DFT results

monoclinic zirconium oxide [#14], +2.25% shear strain between [100] and [010] by DFT (PBEsol) (remark: doubtful) => directionally averaged hole effective mass (harmonic mean) 2.768 m0
Cd5Mg2Te7 [#160] by mTASK => directionally averaged hole effective mass (harmonic mean) 0.387 m0
Sn2SeTe [#31] by rev-vdW-DF2 (remark: doubtful: the gap is so narrow that the bands may be inverted) => directionally averaged hole effective mass (harmonic mean) 0.172 m0
Mg3Zn3Se4Te2 [#156], on the lattice of Mg3Cd3Se4Te2 by EV93 => directionally averaged hole effective mass (harmonic mean) 0.528 m0
RbBaCl3 [#127] by BEEF-vdW (remark: doubtful) => directionally averaged hole effective mass (harmonic mean) 2.929 m0
Sr2MnO3 [#15], +1% biaxial strain in the (001) plane by r2SCAN meta-GGA (remark: not the ground state; doubtful) => directionally averaged hole effective mass (harmonic mean) 4.180 m0
C10H6I2N2O4 [#2] by mBEEF => directionally averaged hole effective mass (harmonic mean) 3.955 m0
NaBaLaBr6 [#143] by HSE06 hybrid DFT (remark: doubtful) => directionally averaged hole effective mass (harmonic mean) 0.881 m0